| crystal | space group | theory | direct absorption at 589 nm [per μm] | efficiency of an ideal solar cell 0.5 μm thick by direct absorption [%] |
|---|---|---|---|---|
| half-Heusler HfPtGe | - | r2SCAN shifted to the HSE06 gap | 3.8 | 15.8 |
| Cs₂HfAt₆ | Fm3̄m | r2SCAN+rVV10 shifted to the HSE06 gap | 0.00 | 8.8 |